Simulation summary

Q: What does r2SCAN give for InTi₅Sb₂ (space group I4/mcm, #140)?
A: The field gradient Vzz (In) is 3.97 ×10²¹ V/m², the field gradient's asymmetry (In) is 0.00, the quadrupole coupling size (In) is 74.1 MHz, the highest NQR line (In) is 12.4 MHz, the field gradient Vzz (Sb) is 13.0 ×10²¹ V/m² and the field gradient's asymmetry (Sb) is 0.55.

Task: estimate the r2SCAN+rVV10 result for (H₃O)NO₃·2H₂O (space group P2₁2₁2₁, #19).
Answer: mean Bader basin volume (N) 5.4 Å³, mean Bader basin volume (H) 1.5 Å³ and mean Bader basin volume (O) 15.9 Å³

Q: What does r2SCAN give for Ir₂V₂Y (space group I4/mmm, #139) (remark: With all its spins parallel, the crystal lies 7.7 meV per spin above this order in r2SCAN, which is far less than in the model. So its spins don't follow the model, and none of these values can be relied on)?
A: The mean spins with what they induce (V) is 0.59 μB.

Q: What does r2SCAN give for ZrO2 (space group Pnma)?
A: The hole mass (along c) is 2.2 m_e, the hole mass (along a) is 2.8 m_e and the hole mass (along b) is 2.9 m_e.

Q: What does r2SCAN+rVV10 give for Y4ZnSe2 (space group C2/m)?
A: The electrons per atom (filled shells, Y 4d) is 2.2, the band centre from the Fermi level (filled shells, Y 4d) is -1.97 eV, the electrons per atom (filled shells, Zn 3d) is 9.9, the band centre from the Fermi level (filled shells, Zn 3d) is -7.46 eV, the electrons per atom (filled shells, Se 4p) is 4.6 and the band centre from the Fermi level (filled shells, Se 4p) is -4.70 eV.

Task: estimate the r2SCAN result for Nb₄Ta₃Zr (space group P4/mmm, #123).
Answer: interband ε2 (0.5 eV) 61, interband ε2 (0.75 eV) 20, interband ε2 (1 eV) 17, interband ε2 (1.25 eV) 15, interband ε2 (1.5 eV) 12 and interband ε2 (2 eV) 9.3

Q: What does r2SCAN give for Au₄Cs₅Cl (space group Immm, #71)?
A: The formation energy is -0.69 eV/atom.

Task: estimate the r2SCAN+rVV10 result for AcCs₃O₃ (space group Imma, #74).
Answer: volume 27.1 Å³/atom

Q: What does r2SCAN give for CrTa₅ (space group C2/m, #12)?
A: The largest spin moment within a sphere is 0.60 μB.

Q: What does HSE06 give for Nb4Ni5Sn5 (space group I-4)?
A: The calculated least direct gap is 0.92 eV, the calculated band gap with spin-orbit coupling is 0.68 eV and the calculated least direct gap with spin-orbit coupling is 0.84 eV.

Task: estimate the r2SCAN+rVV10 shifted to the HSE06 gap result for SiSeS (space group Cmmm, #65).
Answer: onset of direct absorption at 1 per μm 3.40 eV, calculated onset above band gap 0.36 eV, onset of direct absorption at 10 per μm 3.72 eV, direct absorption at 589 nm 0.00 per μm and efficiency of an ideal solar cell 0.5 μm thick by direct absorption 1.9 %

Q: What does r2SCAN give for Al₂CoV (space group P4/mmm, #123) (remark: metallic, and in good metals electrons carry most of the heat)?
A: The bulk over shear modulus is 1.51, the longitudinal sound speed is 7.45 km/s, the transverse sound speed is 4.42 km/s, the mean sound speed is 4.89 km/s, the Debye temperature is 624 K and the minimum lattice thermal conductivity is 1.7 W/(m K).